Calculated properties

Ba2SbH (P4/nmm) by r2SCAN+rVV10 → mean atomic volume 31.7 Å^3/atom
RaPdZn (P6_3/mmc), (10-12) surface plane by r2SCAN → surface energy σ 0.52 J/m²
CaCu2Si (P6_3/mmc) by r2SCAN → crystal density 4.57 g/cm3, E_hull (compound itself excluded from the hull) -2 meV per atom, cohesive energy Ec 3.98 eV per atom, D(EF) 0.30 per eV per atom
PrP5 (P2_1/m) by r2SCAN → crystal density 3.73 g/cm3, E_hull (compound itself excluded from the hull) -29 meV per atom
CsAuF6 (R-3m) by r2SCAN → mean atomic volume 18.8 Å^3/atom
sulvanite Cu3VS4 (P-43m) by r2SCAN+rVV10 → ΔHf -0.70 eV per atom
ZnTe:Li (N_Li = 10^19.1 cm⁻³, T_growth = 800 °C, anion share = 0.9) by HSE (33% exact exchange) with PBEsol spin-orbit shift → acceptor depth 0.0447 eV
silicon–germanium containing 5% germanium and 10^18.1 boron atoms/cm³, annealed at 300 °C following growth at 650 °C in a hydrogen ambient of 10^−1 bar by VASP (PBEsol) → decimal logarithm of the hole number density per cubic centimetre 18.07, μ − μ_sat -0.191 eV
beta-ZrNCl by r2SCAN+D4 → ΔHf -2.19 eV per atom
TiN: the TiN(001) surface with 1 Cl, 1 O and 1 H added, and 1 Ti removed, structure fdc45f by our DFT code (PBEsol) → E − E_initial 0.07 eV
annealed Ga-doped Si (Ga content 10^19.91 cm⁻³, growth temperature 760 °C, hydrogen pressure during growth 10^−1 bar, annealing temperature 300 °C) by our DFT code (r2SCAN) → decimal logarithm of the hole number density per cubic centimetre 19.91, acceptor depth 0.0398 eV, log10 dopant solubility [cm^-3] 19.81, μ − μ_sat 0.0406 eV
C in 400 nm of Ga19In17N36, doped to 1e17 cm⁻³ by HSE06 multiphonon and radiative capture in SRH statistics → log10(τ_SRH) -8.83 s
Rh3Ru/Ru/Pt(111) by RPBE → d-band centre (εd) -1.86 eV, lowest exchange energy Eex with the second layer 0.36 eV, height of OH above the scaling line -0.16 eV
CaHf(BO3)2 (R-3) by r2SCAN → ΔHf -3.20 eV per atom
PaPt3Ge (I4mm) by r2SCAN → total magnetic moment per atom 0.11 μB per atom
Cs2NaBiCl6 (P-3m1) by r2SCAN+rVV10 → EST(h⁺) 0.58 eV, depth of the in-gap state of the self-trapped hole 1.42 eV